lanthanum scandium aluminum oxide (La2ScAlO6) (space group P21/c, #14)
functional: GGA-PBEsol
remark: doubtful
direction-averaged hole mass mh (harmonic mean): 1.398 m₀

MnI2, sheet, +2% uniaxial strain along a shortest lattice vector, other dimensions held
functional: GGA-PBEsol
remark: doubtful
direction-averaged hole mass mh (harmonic mean): 0.600 m₀